| Formula | Space group | Case | Theory | Tensile surface stress averaged over directions [N/m] |
|---|---|---|---|---|
| platinum selenide (PtSe) | P4₂/mmc, No. 131 | (100) slab, top layer a half layer of PtSe₂, then Pt | r2SCAN | -0.4 |